Calculations on C14H14CuN4O8 (P-1, #2) with r2SCAN+rVV10 yield a mean atoms-in-molecules (AIM) charge on Cu of 1.21 e, a mean atoms-in-molecules (AIM) charge on C of 0.86 e, a mean atoms-in-molecules (AIM) charge on O of -1.25 e, a mean atoms-in-molecules (AIM) charge on N of -1.34 e and a mean atoms-in-molecules (AIM) charge on H of 0.15 e.
With DFT (r2SCAN), we obtain for La2Ni12Si7 (P-6, #174) a mean atoms-in-molecules (AIM) charge on La of 1.48 e, a mean atoms-in-molecules (AIM) charge on Ni of -0.35 e and a mean atoms-in-molecules (AIM) charge on Si of 0.18 e.
Calculations on Sr2CaPt9 (R-3m, #166) with DFT (r2SCAN) yield a mean atoms-in-molecules (AIM) charge on Sr of 1.39 e, a mean atoms-in-molecules (AIM) charge on Ca of 1.50 e and a mean atoms-in-molecules (AIM) charge on Pt of -0.47 e.
With r2SCAN+rVV10, we obtain for MgTi3S6 (P-3m1, #164) a mean atoms-in-molecules (AIM) charge on Mg of 1.70 e, a mean atoms-in-molecules (AIM) charge on Ti of 1.75 e and a mean atoms-in-molecules (AIM) charge on S of -1.16 e.
Calculations on Cs2KZnF6 (Fm-3m, #225) with DFT (r2SCAN) yield a mean atoms-in-molecules (AIM) charge on Cs of 0.92 e, a mean atoms-in-molecules (AIM) charge on K of 0.89 e, a mean atoms-in-molecules (AIM) charge on Zn of 1.70 e and a mean atoms-in-molecules (AIM) charge on F of -0.74 e.
With r2SCAN+U, we obtain for BeMnPaO5 (C2/c, #15) a mean atoms-in-molecules (AIM) charge on Be of 1.76 e, a mean atoms-in-molecules (AIM) charge on Mn of 1.83 e, a mean atoms-in-molecules (AIM) charge on Pa of 3.04 e and a mean atoms-in-molecules (AIM) charge on O of -1.33 e.
Calculations on Y6Te2S (C2/m) with r2SCAN+rVV10 yield a mean atoms-in-molecules (AIM) charge on Y of 0.92 e, a mean atoms-in-molecules (AIM) charge on Te of -1.81 e and a mean atoms-in-molecules (AIM) charge on S of -1.89 e.
With r2SCAN+U, we obtain for vanadium dioxide(B) a mean atoms-in-molecules (AIM) charge on V of 2.20 e and a mean atoms-in-molecules (AIM) charge on O of -1.10 e.
Calculations on K2AgI3 (Pnma, #62) with r2SCAN+rVV10 yield a mean atoms-in-molecules (AIM) charge on K of 0.84 e, a mean atoms-in-molecules (AIM) charge on Ag of 0.29 e and a mean atoms-in-molecules (AIM) charge on I of -0.66 e.
Calculations on FrGdMo2O8 (P2/c, #13) with r2SCAN+U yield a mean atoms-in-molecules (AIM) charge on Fr of 0.93 e, a mean atoms-in-molecules (AIM) charge on Gd of 2.27 e, a mean atoms-in-molecules (AIM) charge on Mo of 2.78 e and a mean atoms-in-molecules (AIM) charge on O of -1.09 e.
Calculations on RuIr5 (Cmmm, #65) with DFT (r2SCAN) yield a mean atoms-in-molecules (AIM) charge on Ru of 0.38 e and a mean atoms-in-molecules (AIM) charge on Ir of -0.08 e.
Calculations on PbFe(SeO4)2 (C2/m) with r2SCAN+U yield a mean atoms-in-molecules (AIM) charge on Pb of 1.58 e, a mean atoms-in-molecules (AIM) charge on Fe of 1.58 e, a mean atoms-in-molecules (AIM) charge on Se of 2.97 e and a mean atoms-in-molecules (AIM) charge on O of -1.14 e.
With r2SCAN+U, we obtain for YbPuSi2O7 (C2) a mean atoms-in-molecules (AIM) charge on Yb of 2.10 e, a mean atoms-in-molecules (AIM) charge on Pu of 2.33 e, a mean atoms-in-molecules (AIM) charge on Si of 3.33 e and a mean atoms-in-molecules (AIM) charge on O of -1.58 e.
With DFT (r2SCAN), we obtain for TiCuZn6 (P4/mmm, #123) a mean atoms-in-molecules (AIM) charge on Ti of 1.19 e, a mean atoms-in-molecules (AIM) charge on Cu of -0.22 e and a mean atoms-in-molecules (AIM) charge on Zn of -0.16 e.
With r2SCAN+rVV10, we obtain for NaLi2SbBr6 (R3, #146) a mean atoms-in-molecules (AIM) charge on Na of 0.87 e, a mean atoms-in-molecules (AIM) charge on Li of 0.91 e, a mean atoms-in-molecules (AIM) charge on Sb of 1.45 e and a mean atoms-in-molecules (AIM) charge on Br of -0.69 e.
With DFT (r2SCAN), we obtain for ScCoSi3 (I4mm, #107) a mean atoms-in-molecules (AIM) charge on Sc of 1.61 e, a mean atoms-in-molecules (AIM) charge on Co of -1.46 e and a mean atoms-in-molecules (AIM) charge on Si of -0.05 e.
With r2SCAN+rVV10, we obtain for Fr2TeSe8 (P-1, #2) a mean atoms-in-molecules (AIM) charge on Fr of 0.81 e, a mean atoms-in-molecules (AIM) charge on Te of 0.35 e and a mean atoms-in-molecules (AIM) charge on Se of -0.25 e.
With DFT (r2SCAN), we obtain for Ag6Ga5Al (C2/m, #12) a mean atoms-in-molecules (AIM) charge on Ag of -0.24 e, a mean atoms-in-molecules (AIM) charge on Ga of 0.09 e and a mean atoms-in-molecules (AIM) charge on Al of 0.96 e.
With DFT (r2SCAN), we obtain for La6Co2Ag (Immm) a mean atoms-in-molecules (AIM) charge on La of 0.76 e, a mean atoms-in-molecules (AIM) charge on Co of -1.48 e and a mean atoms-in-molecules (AIM) charge on Ag of -1.58 e.
Calculations on Mg2GeSiN4 (Pmn21, #31) with DFT (r2SCAN) yield a mean atoms-in-molecules (AIM) charge on Mg of 1.70 e, a mean atoms-in-molecules (AIM) charge on Ge of 2.06 e, a mean atoms-in-molecules (AIM) charge on Si of 3.15 e and a mean atoms-in-molecules (AIM) charge on N of -2.15 e.
With DFT (r2SCAN), we obtain for SiAt4O12 (P-1, #2) a mean atoms-in-molecules (AIM) charge on Si of 3.33 e, a mean atoms-in-molecules (AIM) charge on At of 2.79 e and a mean atoms-in-molecules (AIM) charge on O of -1.21 e.
With r2SCAN+U, we obtain for MnV(PO4)2F2 (P-1) a mean atoms-in-molecules (AIM) charge on Mn of 1.99 e, a mean atoms-in-molecules (AIM) charge on V of 2.54 e, a mean atoms-in-molecules (AIM) charge on P of 3.90 e, a mean atoms-in-molecules (AIM) charge on O of -1.38 e and a mean atoms-in-molecules (AIM) charge on F of -0.64 e.
Calculations on RbLiBaCl4 (P21/m, #11) with r2SCAN+rVV10 yield a mean atoms-in-molecules (AIM) charge on Rb of 0.86 e, a mean atoms-in-molecules (AIM) charge on Li of 0.89 e, a mean atoms-in-molecules (AIM) charge on Ba of 1.63 e and a mean atoms-in-molecules (AIM) charge on Cl of -0.84 e.
Calculations on C5H10N10O2 (P-1, #2) with r2SCAN+rVV10 yield a mean atoms-in-molecules (AIM) charge on C of 0.59 e, a mean atoms-in-molecules (AIM) charge on H of 0.17 e, a mean atoms-in-molecules (AIM) charge on O of -0.55 e and a mean atoms-in-molecules (AIM) charge on N of -0.35 e.
Calculations on Ba2Cu2Al (Immm, #71) with DFT (r2SCAN) yield a mean atoms-in-molecules (AIM) charge on Ba of 1.09 e, a mean atoms-in-molecules (AIM) charge on Cu of -1.24 e and a mean atoms-in-molecules (AIM) charge on Al of 0.30 e.
Calculations on Cr2TiO8 (C2/c) with r2SCAN+rVV10 yield a mean atoms-in-molecules (AIM) charge on Cr of 2.19 e, a mean atoms-in-molecules (AIM) charge on Ti of 2.31 e and a mean atoms-in-molecules (AIM) charge on O of -0.84 e.
With DFT (r2SCAN), we obtain for PbTcO4Cl (Pmn21, #31) a mean atoms-in-molecules (AIM) charge on Pb of 1.51 e, a mean atoms-in-molecules (AIM) charge on Tc of 2.63 e, a mean atoms-in-molecules (AIM) charge on O of -0.86 e and a mean atoms-in-molecules (AIM) charge on Cl of -0.68 e.
Calculations on Sc4CuAu2Zn (R-3m, #166) with DFT (r2SCAN) yield a mean atoms-in-molecules (AIM) charge on Sc of 1.58 e, a mean atoms-in-molecules (AIM) charge on Cu of -1.18 e, a mean atoms-in-molecules (AIM) charge on Au of -2.12 e and a mean atoms-in-molecules (AIM) charge on Zn of -0.91 e.
With r2SCAN+rVV10, we obtain for Ba2NiNpS5 (Cmc21, #36) a mean atoms-in-molecules (AIM) charge on Ba of 1.48 e, a mean atoms-in-molecules (AIM) charge on Ni of 0.74 e, a mean atoms-in-molecules (AIM) charge on Np of 2.01 e and a mean atoms-in-molecules (AIM) charge on S of -1.14 e.
Calculations on La2ScIr3Ge4 (P-4m2, #115) with DFT (r2SCAN) yield a mean atoms-in-molecules (AIM) charge on La of 1.59 e, a mean atoms-in-molecules (AIM) charge on Sc of 1.52 e, a mean atoms-in-molecules (AIM) charge on Ir of -1.32 e and a mean atoms-in-molecules (AIM) charge on Ge of -0.19 e.
Calculations on NiPdAuIn (Pmmm, #47) with DFT (r2SCAN) yield a mean atoms-in-molecules (AIM) charge on Ni of 0.07 e, a mean atoms-in-molecules (AIM) charge on Pd of -0.33 e, a mean atoms-in-molecules (AIM) charge on Au of -0.55 e and a mean atoms-in-molecules (AIM) charge on In of 0.81 e.
With DFT (r2SCAN), we obtain for YAg6F12 (R-3, #148) a mean atoms-in-molecules (AIM) charge on Ag of 1.06 e, a mean atoms-in-molecules (AIM) charge on Y of 2.39 e and a mean atoms-in-molecules (AIM) charge on F of -0.73 e.